Computed values

Calculations on the reaction O-WCl4* + ZnEt2 → O-WEtCl3* + ZnEtCl (ligand swap with a co-reactant; following O-H* + WCl5 → O-WCl4* + HCl; the grafted W is bonded to one O and one OH of the surface) on α-cristobalite SiO2(101) with 4.9 single silanols per nm² (1.63 nm² cell) with transition-state theory on r²SCAN+rVV10 (remark: not checked against measurements) yield a log10 of the rate coefficient in s⁻¹ for crossing the barrier out of the adsorbed state at 100 °C of 10.2, a log10 of the rate coefficient in s⁻¹ for crossing the barrier out of the adsorbed state at 200 °C of 10.8, a log10 of the rate coefficient in s⁻¹ for crossing the barrier out of the adsorbed state at 300 °C of 11.2 and a log10 of the rate coefficient in s⁻¹ for crossing the barrier out of the adsorbed state at 400 °C of 11.5.